HSE06 gives TaHf2Cr4Mo (Pmmm) a volume per atom of 15.1 Å3/atom. AM05 gives NiAu (R-3m) a volume per atom of 13.9 Å3/atom.